DFT results

* Ni3Fe (space group P63/mmc), (0001) surface, 4.0 Å film: DFT-HSE06 calculated energy band gap 0.00 eV
* FeCo5Pd2 (space group P3m1, no. 156): MACE-MPA-0 (machine-learned potential) G_VRH 64.34 GPa, VRH Young's modulus 171.6 GPa, stiffness matrix element C11 281.6 GPa, stiffness matrix element C12 141.1 GPa, stiffness matrix element C13 102.2 GPa, stiffness matrix element C33 291.0 GPa
* Ti2TaGe2 (space group P4/mbm, no. 127), (100) facet, film thickness 6.8 Å: r2SCAN+D3(BJ)-ATM E_vac − EF 4.17 eV
* ZrTaAlC (space group P63mc, no. 186): DFT-HSE06 stiffness matrix element C33 281.4 GPa, stiffness matrix element C44 134.9 GPa, polycrystalline Poisson's ratio ν (Hill average) 0.209
* Chevrel-phase NaMo6Se8, S_Se defect (next to 4 Mo), substituted fraction x = 1/16: DFT-r2SCAN energy of substitution -0.34 eV
* TiPdP, (001)-cut slab, roughly 11 angstroms thick, using the ordered phase's crystallographic axes, outermost titanium atoms replaced by vanadium: DFT-PBEsol ⟨dNN⟩ 2.413 Å, distance between the outermost atomic planes 9.228 Å, dNN between a substituted site and the rest of the film 2.379 Å
* La3ScO6 (space group Amm2, no. 38), V_La^0 defect (site 2 of 2), simulation box of 30 atoms: mTASK (remark: doubtful) total magnetic moment per cell 3 Bohr magnetons
* kawazulite (Bi2Te2Se), O_Se defect, substituted fraction x = 1/7: r2SCAN+rVV10 (remark: doubtful: it includes the strain energy of another functional's geometry) energy of substitution -0.25 eV
* Cs2SrMnBr6 (space group P-3m1, no. 164), (10-10) facet, film thickness 6.7 Å: DFT-HSE06 ⟨dNN⟩ 2.948 Å, separation of the film's two opposite outermost atomic planes 4.385 Å, minimum interatomic distance 2.702 Å
* AmOCl (space group P4/nmm), neutral Li interstitial, 24-atom cell: DFT-PBEsol (remark: doubtful) DOS near EF (about ±0.4 eV) 1.314 states/eV per atom, spin polarization around the Fermi energy 100 %
* La2PdGa10, (101)-cut slab, roughly 13 angstroms thick, using the ordered phase's crystallographic axes, outermost gallium atoms replaced by aluminum: HSE12s calculated energy band gap 0.00 eV
* MgSeO4 (space group I-4): MACE-MPA-0 (machine-learned potential) volume per atom 19.6 Å^3/atom
* D022 NbPd3 (space group I4/mmm), Sc substituting for Pd (site 1 of 2), 1 in 27: DFT-HSE06 energy of substitution 0.59 eV
* ZnO (space group I4/m, no. 87), (110) facet, film thickness 5.8 Å: DFT-r2SCAN E_surf 0.59 J/m^2
* SrTeO4 (space group C2/c, no. 15), (001) facet, film thickness 4.1 Å: N12 ionisation energy 5.81 eV
* CaLaCuTe3 (space group P21/m, no. 11), (010) facet, film thickness 4.3 Å: r2SCAN+rVV10 E_surf 0.54 J/m^2